* monoclinic Sr3CuPtO6 (C2/c): r2SCAN root-mean-square displacement of Sr along one axis at 0 K 0.039 Å, root-mean-square displacement of Cu along one axis at 0 K 0.041 Å, root-mean-square displacement of Pt along one axis at 0 K 0.026 Å, root-mean-square displacement of O along one axis at 0 K 0.057 Å